Calculated properties

r2SCAN gives ordered CaSn0.5Ge0.5 (space group Amm2) a 5s-projected electron count per Sn site in the occupied bands of 1.6, a centre of gravity of the occupied Sn 5s states with respect to the Fermi energy of -7.71 eV, a 5p-projected electron count per Sn site in the occupied bands of 3.5, a centre of gravity of the occupied Sn 5p states with respect to the Fermi energy of -2.51 eV, a 4s-projected electron count per Ge site in the occupied bands of 1.6 and a centre of gravity of the occupied Ge 4s states with respect to the Fermi energy of -8.57 eV.
r2SCAN gives Pd2PtB (space group Imm2) a 4d-projected electron count per Pd site in the occupied bands of 9.2, a centre of gravity of the occupied Pd 4d states with respect to the Fermi energy of -3.12 eV, a 5d-projected electron count per Pt site in the occupied bands of 8.9, a centre of gravity of the occupied Pt 5d states with respect to the Fermi energy of -3.67 eV, a 2p-projected electron count per B site in the occupied bands of 2.3 and a centre of gravity of the occupied B 2p states with respect to the Fermi energy of -5.29 eV.
r²SCAN+U gives In3UCl7 (indium uranium chloride) (space group Cm) a 3p-projected electron count per Cl site in the occupied bands of 5.3 and an occupied Cl 3p band centre relative to the VBM of -3.00 eV.
r2SCAN predicts that Rb5Tc2O6 (space group C2/c) has a 4p-projected electron count per Rb site in the occupied bands of 5.9, an occupied Rb 4p band centre relative to the VBM of -12.75 eV, a 4d-projected electron count per Tc site in the occupied bands of 5.1, an occupied Tc 4d band centre relative to the VBM of -4.94 eV, a 2p-projected electron count per O site in the occupied bands of 5.0 and an occupied O 2p band centre relative to the VBM of -4.84 eV.
r2SCAN gives RbKCdPb intermetallic (space group Ama2) a 4p-projected electron count per Rb site in the occupied bands of 6.0, an occupied Rb 4p band centre relative to the VBM of -12.63 eV, a 3p-projected electron count per K site in the occupied bands of 6.0, an occupied K 3p band centre relative to the VBM of -15.54 eV, a 4d-projected electron count per Cd site in the occupied bands of 10 and an occupied Cd 4d band centre relative to the VBM of -8.94 eV.
r²SCAN+rVV10 predicts that K2PdP2S6 (space group Pnma) has a 3p-projected electron count per K site in the occupied bands of 6.0, an occupied K 3p band centre relative to the VBM of -13.21 eV, a 4d-projected electron count per Pd site in the occupied bands of 9.0, an occupied Pd 4d band centre relative to the VBM of -2.73 eV, a 3p-projected electron count per P site in the occupied bands of 2.9 and a 3p-projected electron count per S site in the occupied bands of 4.6.
r2SCAN predicts that PbOsF6 (lead osmium fluoride) (space group P-1) has a 2p-projected electron count per F site in the occupied bands of 5.6 and an occupied F 2p band centre relative to the VBM of -5.66 eV.
r2SCAN predicts that Y7Co3 (space group P21) has a 4d-projected electron count per Y site in the occupied bands of 2.1, a centre of gravity of the occupied Y 4d states with respect to the Fermi energy of -1.47 eV, a 3d-projected electron count per Co site in the occupied bands of 8.0 and a centre of gravity of the occupied Co 3d states with respect to the Fermi energy of -1.69 eV.
r²SCAN+U predicts that barium chromate(V) (Ba3Cr2O8) (space group Cc) has a 5p-projected electron count per Ba site in the occupied bands of 5.9, an occupied Ba 5p band centre relative to the VBM of -12.44 eV, a 3d-projected electron count per Cr site in the occupied bands of 3.9, an occupied Cr 3d band centre relative to the VBM of -5.03 eV, a 2p-projected electron count per O site in the occupied bands of 4.9 and an occupied O 2p band centre relative to the VBM of -4.02 eV.
r²SCAN+U gives BaEr2CoO5 (barium erbium cobalt oxide) (space group Immm) a 2p-projected electron count per O site in the occupied bands of 5.1 and an occupied O 2p band centre relative to the VBM of -2.89 eV.
r2SCAN gives Ti5Fe4In intermetallic (space group P4/mmm) a 5p-projected electron count per In site in the occupied bands of 2.6 and a centre of gravity of the occupied In 5p states with respect to the Fermi energy of -3.08 eV.
r2SCAN gives La2Ru2Zn intermetallic (space group C2/c) a 3d-projected electron count per Zn site in the occupied bands of 9.9 and a centre of gravity of the occupied Zn 3d states with respect to the Fermi energy of -7.04 eV.
r²SCAN+rVV10 gives ordered CdBr1.5Cl0.5 (space group Pm) a 4d-projected electron count per Cd site in the occupied bands of 10, an occupied Cd 4d band centre relative to the VBM of -6.98 eV, a 4p-projected electron count per Br site in the occupied bands of 5.6, an occupied Br 4p band centre relative to the VBM of -1.41 eV, a 3p-projected electron count per Cl site in the occupied bands of 5.7 and an occupied Cl 3p band centre relative to the VBM of -1.96 eV.
r²SCAN+rVV10 gives Sb3TeS6 (space group P21/m) a 5s-projected electron count per Sb site in the occupied bands of 1.9, a centre of gravity of the occupied Sb 5s states with respect to the Fermi energy of -9.17 eV, a 5p-projected electron count per Sb site in the occupied bands of 2.3, a 5s-projected electron count per Te site in the occupied bands of 1.9, a centre of gravity of the occupied Te 5s states with respect to the Fermi energy of -12.60 eV and a 5p-projected electron count per Te site in the occupied bands of 3.3.
r²SCAN+rVV10 predicts that C8H20Ga2O2 (space group P-1) has a 4s-projected electron count per Ga site in the occupied bands of 0.8, an occupied Ga 4s band centre relative to the VBM of -5.14 eV, a 4p-projected electron count per Ga site in the occupied bands of 1.2, an occupied Ga 4p band centre relative to the VBM of -3.18 eV, a 1s-projected electron count per H site in the occupied bands of 0.8 and an occupied H 1s band centre relative to the VBM of -5.41 eV.
r2SCAN gives NaCuCl2 (sodium copper chloride) (space group Pnma) a 3d-projected electron count per Cu site in the occupied bands of 9.8, an occupied Cu 3d band centre relative to the VBM of -0.58 eV, a 3p-projected electron count per Cl site in the occupied bands of 5.7 and an occupied Cl 3p band centre relative to the VBM of -3.59 eV.
r2SCAN gives Mn2MoSe4 (manganese molybdenum selenide) (space group P1) a 3d-projected electron count per Mn site in the occupied bands of 5.5, a centre of gravity of the occupied Mn 3d states with respect to the Fermi energy of -3.21 eV, a 4d-projected electron count per Mo site in the occupied bands of 5.2, a centre of gravity of the occupied Mo 4d states with respect to the Fermi energy of -2.81 eV, a 4p-projected electron count per Se site in the occupied bands of 4.5 and a centre of gravity of the occupied Se 4p states with respect to the Fermi energy of -3.48 eV.
r2SCAN gives BaGa2Al2 (space group I4/mmm) a 3p-projected electron count per Al site in the occupied bands of 2.1 and a centre of gravity of the occupied Al 3p states with respect to the Fermi energy of -3.64 eV.
r2SCAN gives Y4AsS2 (space group C2/m) a 3p-projected electron count per S site in the occupied bands of 4.6 and a centre of gravity of the occupied S 3p states with respect to the Fermi energy of -5.16 eV.
r2SCAN gives YRuPdSi2 (yttrium ruthenium palladium silicide) (space group I-4m2) a 3p-projected electron count per Si site in the occupied bands of 2.8 and a centre of gravity of the occupied Si 3p states with respect to the Fermi energy of -3.94 eV.
r2SCAN gives Ba2AuO3 (space group Cmcm) a 5p-projected electron count per Ba site in the occupied bands of 5.9, an occupied Ba 5p band centre relative to the VBM of -11.23 eV, a 5d-projected electron count per Au site in the occupied bands of 9.1, an occupied Au 5d band centre relative to the VBM of -3.34 eV, a 2p-projected electron count per O site in the occupied bands of 5.3 and an occupied O 2p band centre relative to the VBM of -1.91 eV.
r2SCAN predicts that Y12Co6Sn (space group Im-3) has a 5p-projected electron count per Sn site in the occupied bands of 3.3 and a centre of gravity of the occupied Sn 5p states with respect to the Fermi energy of -2.07 eV.
r²SCAN+rVV10 gives CaAu2Cl8 (calcium gold chloride) (space group C2/c) a 5d-projected electron count per Au site in the occupied bands of 9.0, an occupied Au 5d band centre relative to the VBM of -3.60 eV, a 3p-projected electron count per Cl site in the occupied bands of 5.4 and an occupied Cl 3p band centre relative to the VBM of -1.73 eV.
r2SCAN gives La3Ir2Si4 (space group C2/m) a 5d-projected electron count per La site in the occupied bands of 2.1, a centre of gravity of the occupied La 5d states with respect to the Fermi energy of -2.52 eV, a 4f-projected electron count per La site in the occupied bands of 0.2, a centre of gravity of the occupied La 4f states with respect to the Fermi energy of -1.81 eV, a 5d-projected electron count per Ir site in the occupied bands of 8.1 and a centre of gravity of the occupied Ir 5d states with respect to the Fermi energy of -2.84 eV.
r2SCAN gives NiRuZnAl intermetallic (space group F-43m) a 3d-projected electron count per Ni site in the occupied bands of 8.9, a centre of gravity of the occupied Ni 3d states with respect to the Fermi energy of -1.83 eV, a 4d-projected electron count per Ru site in the occupied bands of 7.9, a centre of gravity of the occupied Ru 4d states with respect to the Fermi energy of -2.16 eV, a 3d-projected electron count per Zn site in the occupied bands of 9.9 and a centre of gravity of the occupied Zn 3d states with respect to the Fermi energy of -7.18 eV.
r2SCAN predicts that Sr3Pd2Cu4 intermetallic (space group C2/m) has a 4d-projected electron count per Pd site in the occupied bands of 9.7, a centre of gravity of the occupied Pd 4d states with respect to the Fermi energy of -2.76 eV, a 3d-projected electron count per Cu site in the occupied bands of 9.9 and a centre of gravity of the occupied Cu 3d states with respect to the Fermi energy of -2.72 eV.
r2SCAN predicts that AgCuP2S6 (space group C2/c) has a 4d-projected electron count per Ag site in the occupied bands of 9.8, an occupied Ag 4d band centre relative to the VBM of -3.31 eV, a 3d-projected electron count per Cu site in the occupied bands of 9.8, an occupied Cu 3d band centre relative to the VBM of -1.43 eV, a 3p-projected electron count per P site in the occupied bands of 2.8 and a 3p-projected electron count per S site in the occupied bands of 4.5.
r2SCAN gives Cd4Al6MoO16 (cadmium aluminum molybdenum oxide) (space group I-43m) a 2p-projected electron count per O site in the occupied bands of 5.2 and an occupied O 2p band centre relative to the VBM of -1.73 eV.
r2SCAN gives DyRuGa3 intermetallic (space group Pm-3m) a 4p-projected electron count per Ga site in the occupied bands of 2.0 and a centre of gravity of the occupied Ga 4p states with respect to the Fermi energy of -3.23 eV.
r2SCAN gives Ba3Cu2Al9 intermetallic (space group Immm) a 5p-projected electron count per Ba site in the occupied bands of 5.9, a centre of gravity of the occupied Ba 5p states with respect to the Fermi energy of -13.79 eV, a 3d-projected electron count per Cu site in the occupied bands of 9.7, a centre of gravity of the occupied Cu 3d states with respect to the Fermi energy of -3.74 eV, a 3p-projected electron count per Al site in the occupied bands of 2.5 and a centre of gravity of the occupied Al 3p states with respect to the Fermi energy of -2.99 eV.
r²SCAN+U+rVV10 predicts that Rb2CrBrCl3 (space group Aea2) has a 4p-projected electron count per Rb site in the occupied bands of 6.0, an occupied Rb 4p band centre relative to the VBM of -10.99 eV, a 3d-projected electron count per Cr site in the occupied bands of 4.6, an occupied Cr 3d band centre relative to the VBM of -2.15 eV, a 4p-projected electron count per Br site in the occupied bands of 5.7 and an occupied Br 4p band centre relative to the VBM of -3.02 eV.
r2SCAN gives ordered In0.4Ga0.6 (space group R-3m) a 4p-projected electron count per Ga site in the occupied bands of 1.9 and a centre of gravity of the occupied Ga 4p states with respect to the Fermi energy of -3.77 eV.